Simulation summary

Cu2NiIr (space group P4mm), (110) facet, d_slab = 5.5 Å by DFT (LDA) (remark: doubtful: it includes the strain energy of another functional's geometry) → surface energy 3.0 J/m2
Sc3CoCu2 (space group P4/mmm), (101) surface, 9.0 Å film by r2SCAN+rVV10 (remark: doubtful: it includes the strain energy of another functional's geometry) → surface energy 2.0 J/m2
Ga5Co4Mn (space group P4/mmm), (110) facet, d_slab = 7.9 Å by DFT-PBEsol → surface energy 1.8 J/m2
CuNbTe2 (space group P21/m), (001) facet, d_slab = 20.6 Å by r2SCAN+SOC → surface energy 0.5 J/m2
CrW (space group Imma), (001) facet, d_slab = 17.0 Å by PET-OMat-S (machine-learned potential) → surface energy 3.1 J/m2
AgSr8 (space group I4/mmm), (101) facet, d_slab = 8.4 Å by DFT-HSE06 (remark: doubtful: it includes the strain energy of another functional's geometry) → surface energy 0.3 J/m2
Na4InBr5 (space group I4/m), (100) surface, 4.8 Å film by r2SCAN+D4 → surface energy 0.2 J/m2
Al3Mn (space group P42/mnm), (100) facet, d_slab = 6.2 Å by DFT-HSE06 (remark: doubtful: it includes the strain energy of another functional's geometry) → surface energy 1.1 J/m2